DFT results

Q: What does r2SCAN + transition-state theory with r2SCAN vibrations give for the Si adatom on Hf/Si-terminated FeB-type HfSi(001) (ideal cut, lowest-energy termination) (remark: this method missed its lab check on pure metals' adatoms; a lower path may exist; this ideal face wouldn't be stable in equilibrium)?
A: The log10 of the defect diffusivity perpendicular to [010] in cm²/s at 300 °C is -17.9.

Task: estimate the PBEsol + transition-state theory with r2SCAN vibrations result for the Cu adatom on the terminating Al layer of the C2/m CuAl(11-1) slab (top atoms rearranged to the lowest-energy geometry found in the as-cut cell, unit cell with β = 125°) (remark: the same calculation in r2SCAN missed its lab check on pure metals' adatoms; another, rearranged cut of this plane is lower; this form of the face wouldn't be stable in equilibrium).
Answer: log10 of the defect diffusivity perpendicular to [1-10] in cm²/s at 300 °C -11.8, log10 of the mass-transfer surface diffusivity δs·Ds in cm^3/s across [1-10] at 100 °C, stoichiometric composition -31.0, log10 of the mass-transfer surface diffusivity δs·Ds in cm^3/s across [1-10] at 300 °C, stoichiometric composition -23.6 and log10 of the mass-transfer surface diffusivity δs·Ds in cm^3/s across [1-10] at 400 °C, stoichiometric composition -21.6

Q: What does RPBE + transition-state theory with r2SCAN vibrations give for Pt–vacancy pair on the Al sublattice in cubic PtAl2 intermetallic (Fm-3m) (remark: the same calculation in r2SCAN missed its lab check on diffusion in compounds; its lowest form is 2 × Al vacancy plus Pt interstitial; a lower path may exist)?
A: The base-10 logarithm of the defect diffusivity in cm²/s at 300 °C is -14.2.

Q: What does PBEsol + transition-state theory with r2SCAN vibrations give for the Si vacancy (V_Si) in orthorhombic yttrium silicide (YSi) (Cmcm) (remark: the same calculation in r2SCAN missed its lab check on diffusion in compounds)?
A: The log₁₀ of the defect's own diffusivity parallel to c (cm²/s, not multiplied by defect concentration) at 300 °C is -9.3.

Q: What does RPBE + transition-state theory with r2SCAN vibrations give for Zr-Al divacancy in ZrAl (Cmcm) (remark: the same calculation in r2SCAN missed its lab check on diffusion in compounds; a lower path may exist)?
A: The log10(D_defect,b / cm² s⁻¹) at 300 °C is -18.7.

Q: What does PBEsol + transition-state theory with r2SCAN vibrations give for Mo–vacancy pair on the Al sublattice in rhombohedral Al5Mo intermetallic (R-3c) (remark: the same calculation in r2SCAN missed its lab check on diffusion in compounds)?
A: The log₁₀(Dd / cm² s⁻¹) of the defect itself at 300 °C, perpendicular to the c axis is -16.4.

Task: estimate the r2SCAN + transition-state theory with r2SCAN vibrations result for the Si vacancy on the Ru/Si-terminated (211) surface of CsCl-type RuSi (surface reconstruction not considered) (remark: this method missed its lab check on pure metals' adatoms; this ideal face wouldn't be stable in equilibrium).
Answer: log₁₀(D∥ / cm² s⁻¹) of the defect at 300 °C, parallel to [01-1] -12.6, log10 of the mass-transfer surface diffusivity δs·Ds in cm^3/s along [01-1] at 100 °C, stoichiometric composition -54.0, log10 of the mass-transfer surface diffusivity δs·Ds in cm^3/s along [01-1] at 300 °C, stoichiometric composition -38.7 and log10 of the mass-transfer surface diffusivity δs·Ds in cm^3/s along [01-1] at 400 °C, stoichiometric composition -34.5

Q: What does r2SCAN + transition-state theory with r2SCAN vibrations give for interstitial Si (Si_i) in orthorhombic titanium silicide (TiSi2) (Cmcm) (remark: this method missed its lab check on diffusion in compounds)?
A: The log₁₀ of the defect's own diffusivity parallel to a (cm²/s, not multiplied by defect concentration) at 300 °C is -9.0.

Task: estimate the PBEsol + transition-state theory with r2SCAN vibrations result for the Si adatom on Ni-terminated δ-Ni2Si(100) (unreconstructed surface, lowest-energy termination) (remark: the same calculation in r2SCAN missed its lab check on pure metals' adatoms).
Answer: log10 of the defect diffusivity perpendicular to [010] in cm²/s at 300 °C -8.6, log10 of the mass-transfer surface diffusivity δs·Ds in cm^3/s across [010] at 100 °C, stoichiometric composition -27.6, log10 of the mass-transfer surface diffusivity δs·Ds in cm^3/s across [010] at 300 °C, stoichiometric composition -21.3 and log10 of the mass-transfer surface diffusivity δs·Ds in cm^3/s across [010] at 400 °C, stoichiometric composition -19.5

Task: estimate the r2SCAN + transition-state theory with r2SCAN vibrations result for Al-Re divacancy in Al6Re (Cmcm) (remark: this method missed its lab check on diffusion in compounds; a lower path may exist; may depend on the cell's size; uses lower magnetic states in which it wasn't relaxed).
Answer: log10(D_defect,b / cm² s⁻¹) at 300 °C -32.4

Q: What does r2SCAN + transition-state theory with r2SCAN vibrations give for the Si adatom on PdSi(011) (MnP prototype, Si-terminated) (unreconstructed surface, lowest-energy termination) (remark: this method missed its lab check on pure metals' adatoms; this ideal face wouldn't be stable in equilibrium)?
A: The log₁₀(D∥ / cm² s⁻¹) of the defect at 300 °C, parallel to [100] is -7.6.

Task: estimate the PBEsol + transition-state theory with r2SCAN vibrations result for the TaSi2(11-20) surface Ta vacancy (C40, Si/Ta-terminated) (unreconstructed surface, lowest-energy termination) (remark: the same calculation in r2SCAN missed its lab check on pure metals' adatoms; a lower path may exist; a lower form of the defect may exist; may not be converged with the cell's size; this ideal face wouldn't be stable in equilibrium).
Answer: log10 of the defect diffusivity perpendicular to [001] in cm²/s at 300 °C -22.2

Task: estimate the PBEsol + transition-state theory with r2SCAN vibrations result for interstitial Si (Si_i) in orthorhombic rhodium silicide (RhSi) (Pnma) (remark: the same calculation in r2SCAN missed its lab check on diffusion in compounds).
Answer: log10(D_defect,b / cm² s⁻¹) at 300 °C -6.3